Simulation summary

| crystal | symmetry | case | functional | remark | result |
|---|---|---|---|---|---|
| molybdenum | Im-3m, No. 229 | freestanding 3 nm (100) film, 19-atomic-layer-thick film | r²SCAN | not checked against measurements | excess energy over the bulk crystal (0 K) 0.229 eV/atom; excess energy per nominal surface area (0 K) 3.50 J/m² |
| Os | P63/mmc | free-standing 0.55 nm diameter [10-10] nanowire, 8 atoms per repeat | r²SCAN | not checked against measurements; magnetic here, unlike the bulk, perhaps spuriously | excess energy over the bulk crystal (0 K) 2.490 eV/atom; excess energy per nominal surface area (0 K) 3.90 J/m² |
| tantalum nitride | P-6m2, No. 187 | freestanding 0.43 nm (0001) film, 3 atomic layers, symmetric Ta termination | RPBE on rescaled r²SCAN geometries | not checked against measurements | excess energy over the bulk crystal (0 K, surplus atoms referred to Ta metal) 0.920 eV/atom; excess energy per nominal surface area (0 K, surplus atoms referred to Ta metal) 2.91 J/m² |
| Rh | Fm-3m | free-standing 0.19 nm thick (100) film, 1 atomic layer | RPBE on rescaled r²SCAN geometries | not checked against measurements | excess energy over the bulk crystal (0 K) 2.055 eV/atom; excess energy per nominal surface area (0 K) 2.22 J/m² |
| tungsten disilicide | I4/mmm, No. 139 | freestanding 0.23 nm (110) film, 1 monolayer | PBEsol on rescaled r²SCAN geometries | not checked against measurements | excess energy over the bulk crystal (0 K) 1.964 eV/atom; excess energy per nominal surface area (0 K) 2.67 J/m² |
| RuAl | Pm-3m | free-standing 0.95 nm diameter [100] nanowire, 16 atoms per repeat, as Al8Ru8 | RPBE on rescaled r²SCAN geometries | not checked against measurements | excess energy over the bulk crystal (0 K) 0.835 eV/atom; excess energy per nominal surface area (0 K) 2.34 J/m² |
| rhodium silicide | P2_13, No. 198 | freestanding [111]-oriented nanowire, 0.75 nm in diameter,, 28-atom Rh14Si14 repeat unit | r²SCAN | not checked against measurements; partly reconstructed from the ideal cut | excess energy over the bulk crystal (0 K) 0.897 eV/atom; excess energy per nominal surface area (0 K) 2.10 J/m² |
| TiAl | P4/mmm | free-standing 1.83 nm thick (001) film, indices of the four-atom cell, 9 atomic layers, both faces Al-terminated | PBEsol on rescaled r²SCAN geometries | not checked against measurements | excess energy over the bulk crystal (0 K, surplus atoms referred to Al metal) 0.152 eV/atom; excess energy per nominal surface area (0 K, surplus atoms referred to Al metal) 1.40 J/m² |